Simulation summary

According to r2SCAN, the O_i–Hf_Y complex in cubic Y2O3 (Ia-3) (lowest-energy configuration for each charge state) (remark: the supercell may bias an open shell's anisotropy; unreliable, as a carrier is only weakly bound; not checked against measurements) has an algebraically smallest eigenvalue of P_ij, the elastic dipole tensor, in the -2 charge state with E_F at the valence-band edge (positive if the crystal expands) of 0.8 eV, an intermediate principal double-force moment of the defect (elastic dipole, positive = expansive), charge -2, Fermi level at the top of the valence band of 4.4 eV and a maximum eigenvalue of the elastic dipole tensor P_ij for q = -2 and E_F = E_VBM (positive = expansive) of 5.0 eV.
At the DD-r²SCAN level, the Sn_Si–Pt_Si complex in diamond cubic Si (Fd-3m) (lowest-energy configuration for each charge state) shows an algebraically smallest eigenvalue of P_ij, the elastic dipole tensor, in the +1 charge state with E_F at the valence-band edge (positive if the crystal expands) of 2.8 eV, an intermediate principal double-force moment of the defect (elastic dipole, positive = expansive), charge +1, Fermi level at the top of the valence band of 4.1 eV and a maximum eigenvalue of the elastic dipole tensor P_ij for q = +1 and E_F = E_VBM (positive = expansive) of 12.3 eV.
According to HSE06, the Si_In–O_P complex in zinc-blende InP (lowest-energy configuration for each charge state) has an algebraically smallest eigenvalue of P_ij, the elastic dipole tensor, in the +2 charge state with E_F at the valence-band edge (positive if the crystal expands) of -10.8 eV, an intermediate principal double-force moment of the defect (elastic dipole, positive = expansive), charge +2, Fermi level at the top of the valence band of -2.7 eV and a maximum eigenvalue of the elastic dipole tensor P_ij for q = +2 and E_F = E_VBM (positive = expansive) of -0.9 eV.
At the DD-r²SCAN level, the Si_Ge–N_Ge complex in diamond-cubic Ge (Fd-3m) (lowest-energy configuration for each charge state) shows an algebraically smallest eigenvalue of P_ij, the elastic dipole tensor, in the -1 charge state with E_F at the valence-band edge (positive if the crystal expands) of -17.6 eV, an intermediate principal double-force moment of the defect (elastic dipole, positive = expansive), charge -1, Fermi level at the top of the valence band of -17.2 eV and a maximum eigenvalue of the elastic dipole tensor P_ij for q = -1 and E_F = E_VBM (positive = expansive) of 2.6 eV.